Calculated properties

| formula | symmetry | case | method | avg. screening shift (Al 2p3/2) [eV] |
|---|---|---|---|---|
| Tm4Pt17Al3 | Pmmm, #47 | element: Al | DFT-r2SCAN | 0.57 |